{"formula": "Ni3Ti-type ZrPt3(0001) surface", "case": "11.5 Å film", "xc": "HSE06", "theoretical energy gap [eV]": 0.00}
{"formula": "MgLa2Y(100) surface", "sg": "C2/m", "case": "7.8 Å film", "xc": "HISS", "theoretical energy gap [eV]": 0.00}